Simulation summary

formula, symmetry, system, theory, remark, isotropic ¹³C hyperfine coupling a [MHz], axial ¹³C hyperfine coupling b (A∥ = a + 2b) [MHz], net spin on the atom (in its Voronoi cell) [electrons]
4H-SiC, P63mc, "Cu on Si's site, 4H polytype, charge -1, spin 1, on the hexagonal site of Si, about C3v symmetry, nucleus: C with 3 Si at 1.82 Å and 1 Cu at 2.00 Å, 2.0 Å from the atom with the most spin", PBEsol on HSE06 geometries, not fully relaxed, -2.37, -0.52, 0.040